Simulation summary

Formula	Symmetry	System	Method	Result
SnTa4C2As	No. 187	neutral antisite Sn on the As sublattice (Sn_As), calculated in a cell of 32 atoms	PBEsol	N(E) within ~0.4 eV of EF 0.396 states/eV per atom
Hg2PoTe	No. 123	-	r2SCAN	N(E) within ~0.4 eV of EF 0.552 states/eV per atom
alpha-diniobium carbide	No. 62	Si substitutional on C (Si_C), sublattice concentration 1/8	PBEsol	N(E) within ~0.4 eV of EF 0.536 states/eV per atom
A15 Nb3Ge	Pm-3n	Ni substituting for Nb, 1 in 24	HSE06	N(E) within ~0.4 eV of EF 0.691 states/eV per atom
Nb2ScMgN4	No. 10	neutral antisite Sc on the Mg sublattice (Sc_Mg), calculated in a cell of 32 atoms	PBEsol	N(E) within ~0.4 eV of EF 0.321 states/eV per atom
RhIrBaB2	No. 119	neutral Ba self-interstitial (Ba_i), calculated in a cell of 25 atoms	r²SCAN-L	N(E) within ~0.4 eV of EF 0.371 states/eV per atom
ordered Hf0.5Ti0.5Ag	No. 99	-	SOGGA	N(E) within ~0.4 eV of EF 0.558 states/eV per atom
famatinite Cu3SbS4	I-42m	Au substituting for Sb, 1 in 4	r²SCAN+D4	N(E) within ~0.4 eV of EF 0.369 states/eV per atom
HfZr4TiN6	Pm	neutral N vacancy (next to 2 Hf, 1 Ti and 3 Zr), 24-atom cell	r²SCAN+SOC	N(E) within ~0.4 eV of EF 0.354 states/eV per atom
Pd4Sn	Fdd2	-	r²SCAN+SOC	N(E) within ~0.4 eV of EF 0.547 states/eV per atom
Nb6O	No. 12	C substitutional on O (C_O), sublattice concentration 1/4	PBEsol	N(E) within ~0.4 eV of EF 0.749 states/eV per atom
Mg2Ca6N	No. 225	neutral Ca self-interstitial (Ca_i), calculated in a cell of 36 atoms	HSE06	N(E) within ~0.4 eV of EF 0.611 states/eV per atom
SnGa4Pd3Ba2	No. 21	neutral missing Ga atom (v_Ga) (site 1 of 3), calculated in a cell of 30 atoms	HSE06	N(E) within ~0.4 eV of EF 0.426 states/eV per atom
HfBe2	No. 191	-	HSE06	N(E) within ~0.4 eV of EF 0.413 states/eV per atom
MnZn3La2Ge4	No. 115	neutral Mn self-interstitial (Mn_i), calculated in a cell of 30 atoms	HSE06	N(E) within ~0.4 eV of EF 0.244 states/eV per atom; spin polarisation of the electronic states near the Fermi level -34.11 %; net magnetic moment of the simulation cell (spin only) 14.58 μ_B; largest local magnetic moment (spin contribution) 4.192 μ_B
Ni3Pd2GeSi3	No. 38	-	optB88-vdW	N(E) within ~0.4 eV of EF 0.355 states/eV per atom